{"formula": "low-density a-InGaZnO₄ model with ρ = 5.53 g·cm⁻³", "case": "24 Zn atoms, quenched, defect-free, sample ID 1", "xc": "DFT (r2SCAN)", "remark": "not checked against measurements; a learned potential made the glass", "mean initial-state Zn 1s binding-energy shift (of the 20 bonded to 4 O, relative to the mean of all) [eV]": 0.03, "mean initial-state Zn 1s binding-energy shift (of the 4 bonded to 5 O, relative to the mean of all) [eV]": -0.17}
{"formula": "gaseous GeH3(OSiMe3)⁻", "case": "doublet, anion of: (trimethylsiloxy)germane", "xc": "ωB97X-D3(BJ)", "remark": "the ion is at best metastable", "largest H-Ge-O angle [degrees]": 162}
{"formula": "α-quartz SiO₂", "sg": "No. 154", "case": "silicon vacancy next to an oxygen vacancy (VSi–VO), overall spin moment 0 μB when the defect charge is 0, 1 μB when it is -1, metastable arrangement when it is -1", "xc": "HISS", "remark": "a lower electronic state was found; the carrier changes its orbital on the way; one vibration describes it poorly; from an extrapolated curve; such barriers missed their lab check, and real ones can be far lower", "classical capture barrier from the configuration-coordinate curves (electron capture at charge 0) [eV]": 0.02}
{"formula": "adatom of H on free-standing monolayer MoS2 (2H) under 2% biaxial tension", "xc": "hybrid DFT (HSE06)", "remark": "not checked against measurements", "formation energy when neutral (from H2 gas) [eV]": 1.49}
{"formula": "3C-SiC", "case": "indium substituting for silicon (InSi), [defect] = 1×10²⁰ cm⁻³, q = -1, ignoring scattering from mobile carriers", "xc": "r2SCAN + T-matrix and Boltzmann transport", "remark": "this method missed its lab check on dopants that give free carriers; the defect's scattering is probably a little low", "mean phonon-defect scattering rate (2 THz) [ns⁻¹]": 1.1, "mean phonon-defect scattering rate (3 THz) [ns⁻¹]": 13, "mean phonon-defect scattering rate (4 THz) [ns⁻¹]": 290, "mean phonon-defect scattering rate (6 THz) [ns⁻¹]": 110, "mean phonon-defect scattering rate (8 THz) [ns⁻¹]": 66, "mean phonon-defect scattering rate (12 THz) [ns⁻¹]": 69}
{"formula": "hydroxylated α-Al2O3(0001), with 15.3 bridging OH per nm²", "case": "reaction O-H* + Ir(acac)3 → O-Ir(acac)2* + Hacac (first ligand exchange), 1.37 nm² cell", "xc": "ωB97M-V//r2SCAN+rVV10", "remark": "not checked against measurements", "desorption energy of the gaseous product [eV]": 1.71}
{"formula": "the intermediate in the aqueous cleavage of the Ga-O bond of Ga(OH)F(H2O)-OGa(OH)2(H2O) (a cluster model of Ga2O3) by H2O2 (keeping its O-O bond)", "case": "3 further explicit waters, etchant at 1 mol/L, a path on which the metal first binds the new group; at this point: with the bond whole and a new group other than water on the metal", "xc": "B3LYP-D4/C-PCM", "Ga-O distance (bond to the leaving group) [Å]": 1.909}
{"formula": "o-HfO₂", "sg": "No. 29", "case": "hafnium vacancy (VHf), overall spin moment 0 μB when the defect charge is -2, 1 μB when it is -3, metastable arrangement when it is -3", "xc": "hybrid DFT (HSE06)", "remark": "one charge is never the lowest (negative U)", "mass-weighted displacement ΔQ between the charge states (-2/-3) [amu^½ Å]": 5.78, "largest displacement of an atom between the charge states (-2/-3) [Å]": 1.05}
{"formula": "the reaction CH2OH* → CHOH* + H* on Mo(321)", "xc": "harmonic transition-state theory on r2SCAN+rVV10//rev-vdW-DF2", "remark": "the same calculation in rev-vdW-DF2 missed its lab check on barriers", "log10 of the forward rate constant in s⁻¹ (200 °C)": 5.7, "log10 of the forward rate constant in s⁻¹ (300 °C)": 6.9, "log10 of the forward rate constant in s⁻¹ (400 °C)": 7.7, "log10 of the backward rate constant in s⁻¹ (300 °C, per site at unit coverages)": 5.4}
{"formula": "self-trapped holes (peroxide, charge state +2) in amorphous In-Zn-O (In:Zn = 2:1)", "case": "on atoms at most a few Å from an O site at the VB maximum, starting bond distances to Zn/Zn/In = 1.88/1.90/2.05 Å", "xc": "DFT (r2SCAN)", "remark": "a learned potential made the glass; not checked against measurements, and a related check on crystals missed; a single hole may be bound too weakly; one site in one model; includes a lasting rearrangement of the glass; a lower form of another sort isn't counted; the holes would rather be in the valence band", "effective correlation energy U [eV]": -0.61}
{"formula": "sinoite (Si₂N₂O)", "case": "antisite oxygen on the nitrogen sublattice (ON), charge -2, spin 1/2, about C1 symmetry, nucleus: N with 3 Si at 1.71 to 1.82 Å, 1.82 Å from the atom with the most spin", "xc": "PBEsol on HSE06 geometries", "remark": "this charge is never the stable one", "isotropic ¹⁴N hyperfine coupling a [MHz]": 36.0, "axial ¹⁴N hyperfine coupling b (A∥ = a + 2b) [MHz]": 1.80, "quadrupole coupling eQVzz/h of ¹⁴N [MHz]": -1.94, "net spin on the atom (in its Voronoi cell) [electrons]": 0.049}
{"formula": "hydroxylated m-ZrO₂(1̄11) with 4.5 bridging OH/nm²", "case": "reaction O-[C3H9Si]* + Ru(EtCp)2 → O-Ru(EtCp)* + [C3H9Si]EtCp (Ru(EtCp)2 = bis(ethylcyclopentadienyl)ruthenium) at a full inhibitor layer of (dimethylamino)trimethylsilane (bound by SiMe3(NMe2) + H* → SiC3H9* + C2H7N; 3.0 per nm²), 1.33 nm² supercell, gas pressure 10 Pa", "xc": "transition-state theory on r2SCAN+rVV10", "remark": "not checked against measurements; from a constrained structure, not a true saddle; the final products' energy is unknown; with estimated vibrations", "log10 of the net rate per site in s⁻¹, ignoring competing reactions (150 °C)": -71.7, "log10 of the net rate per site in s⁻¹, ignoring competing reactions (250 °C)": -58.4, "log10 of the net rate per site in s⁻¹, ignoring competing reactions (350 °C)": -49.3}